| crystal | system | functional | remark | segregation energy from a substitutional site in bulk NiSi (negative if bound) (most stable site) [eV] |
|---|---|---|---|---|
| Ru substituting for Ni at the (011) twin boundary in MnP-type NiSi | one solute atom per 0.66 nm² | r²SCAN | not checked against measurements | -0.07 |